Computed values

At the DFT (r2SCAN) level, an O atom (bonded to 3 In and 1 Zn; 3.42 Å from the defect) at an O vacancy (charge 0; the missing O was bonded to 1 In, 1 Ga and 1 Zn; nearest metals Zn at 2.2 Å, In at 2.2 Å, Ga at 2.6 Å, Zn at 3.2 Å and Zn at 3.3 Å) in a-InGaZnO₄ (low density, 5.53 g/cc) (remark: not checked against measurements; a learned potential made the glass; it may ionize in a larger cell; with the core hole its sign may differ) shows an O 1s XPS binding energy shift (initial-state approximation) referenced to the mean of all O sites in the defect-free film of -0.67 eV and an O 1s BE shift (initial state only, same atom, defective minus pristine) of -0.40 eV.